First-principles data

compound; symmetry; theory; result
hexagonal InPtLu; P-62m, hexagonal; r2SCAN meta-GGA; "5s orbital population per In atom (occupied states) 1.1; occupied In 5s band centre relative to E_F -6.14 eV; 5p orbital population per In atom (occupied states) 2.3; occupied In 5p band centre relative to E_F -2.99 eV"
La3Ti2N6; I4/mmm; r2SCAN meta-GGA; "average partial charge on lanthanum by Bader partitioning 1.91 e; average partial charge on titanium by Bader partitioning 1.97 e; average partial charge on nitrogen by Bader partitioning -1.61 e"
monoclinic C10H12CuN2O8S2; P2_1/c, monoclinic; r2SCAN+rVV10; net magnetization 0.03 μB per atom
rhombohedral Pd3Ba8As; R-3m, rhombohedral; r2SCAN+rVV10; "4p orbital population per As atom (occupied states) 5.0; occupied As 4p band centre relative to E_F -1.98 eV"
La6Rh4Pd; I-42m; r2SCAN meta-GGA; V/N 25.6 A^3/atom
tetragonal Cu4Hf3; I4/mmm, tetragonal; r2SCAN meta-GGA; "μ_0M 0.030 T; spin polarisation at the Fermi level 2 %"
cubic RhSrNaH6; F-43m, cubic; r2SCAN meta-GGA; highest-frequency H NQR line 0.055 MHz
orthorhombic GaAg2Ca; Pnma, orthorhombic; r2SCAN meta-GGA; "imaginary dielectric function ε_2 (interband only) at 0.5 eV 61; imaginary dielectric function ε_2 (interband only) at 0.75 eV 43; imaginary dielectric function ε_2 (interband only) at 1 eV 48; imaginary dielectric function ε_2 (interband only) at 1.25 eV 38; imaginary dielectric function ε_2 (interband only) at 1.5 eV 28; imaginary dielectric function ε_2 (interband only) at 2 eV 20"
CsScInCl6; P312; r2SCAN+rVV10 shifted to the HSE06 gap; "calculated absorption onset relative to the band gap 0.14 eV; energy at which direct absorption first reaches 10 per micrometre 1.09 eV; direct-transition absorption coefficient α(589 nm) 0.00 per μm; limiting efficiency of a 0.5-micrometre-thick solar cell based on the direct absorption spectrum 5.6 %"
Ti3VGe2C2; P3m1; r2SCAN meta-GGA; "NN V–C separation 2.06 angstrom; NN Ti–C separation 2.11 angstrom; NN V–Ge separation 2.63 angstrom; NN Ti–Ge separation 2.72 angstrom"
tetragonal Al8Cu4Eu; I4/mmm, tetragonal; r2SCAN meta-GGA; net magnetization 0.00 μB per atom
monoclinic VMn2I6; C2/m, monoclinic; r2SCAN+U+rVV10; ΔE_f -0.82 eV/atom
Tl5MnBr8; C2; HSE06 hybrid DFT; "calculated minimum direct band gap 1.63 eV; calculated electronic band gap E_g with SOC included 1.62 eV"
orthorhombic Zn2PtMg; Pnma, orthorhombic; r2SCAN meta-GGA; "density of states at the Fermi level with spin-orbit coupling 0.35 per eV per atom; SOC-corrected cohesive energy 2.96 eV/atom"
tetragonal Al2Ir2Sr; P4/nmm, tetragonal; r2SCAN meta-GGA; mean ε2 over 800–2500 nm (interband only, no Drude term) 29
tetragonal RuFeCaP2; I-4m2, tetragonal; r2SCAN meta-GGA; "elastic stiffness constant C11 289 GPa; elastic stiffness constant C12 98.9 GPa; elastic stiffness constant C13 47.6 GPa; elastic stiffness constant C33 85.3 GPa; elastic stiffness constant C44 74.6 GPa; elastic stiffness constant C66 133 GPa"
C19H11Cl2N3O2S; P-1; r2SCAN+rVV10; "2p orbital population per C atom (occupied states) 2.7; occupied C 2p band centre relative to the VBM -5.22 eV; 1s orbital population per H atom (occupied states) 0.7; occupied H 1s band centre relative to the VBM -6.30 eV; 2p orbital population per O atom (occupied states) 4.6; occupied O 2p band centre relative to the VBM -4.10 eV"
tetragonal La3PN5; I4/mcm, tetragonal; r2SCAN meta-GGA; "PDOS(E_F) of lanthanum 5d orbitals per eV per atom of La 0.083; PDOS(E_F) of lanthanum 4f orbitals per eV per atom of La 0.053; PDOS(E_F) of phosphorus 3p orbitals per eV per atom of P 0.003; PDOS(E_F) of nitrogen 2p orbitals per eV per atom of N 0.47"
ScAuZn11; C2/m; r2SCAN meta-GGA; calculated band gap 0.00 eV
tetragonal PbAgOBr; P4/nmm, tetragonal; r2SCAN+rVV10; "average Bader volume of Ag 21.3 Å3; average Bader volume of Pb 32.4 Å3; average Bader volume of O 14.1 Å3; average Bader volume of Br 32.6 Å3"
tetragonal Ga4Ag3MgCa2; P-4m2, tetragonal; r2SCAN meta-GGA; ΔE_f -0.30 eV/atom
Sr5In2As6; Pbam; r2SCAN+rVV10; "electron effective mass along c 0.23 m0; electron effective mass along b 0.23 m0; m_e* along a 1.1 m0"
tetragonal AuCoLa2C; P4/mmm, tetragonal; r2SCAN meta-GGA; "lanthanum electric field gradient (V_zz) -28.3 ×10²¹ V/m²; electric field gradient asymmetry η at the lanthanum nucleus 0.25; La quadrupolar coupling constant C_Q (absolute value) 141 MHz; highest-frequency La NQR line 30.0 MHz; cobalt electric field gradient (V_zz) -7.25 ×10²¹ V/m²; electric field gradient asymmetry η at the cobalt nucleus 0.00"
Sr3MgSb2O9; P-3m1; r2SCAN meta-GGA; "band-gap shift per unit pressure 63.3 meV/GPa; calculated band gap volume deformation potential -9.18 eV; calculated hydrostatic deformation potential of the lowest direct gap (dE/d ln V) -9.24 eV; inverse volume compressibility 145 GPa"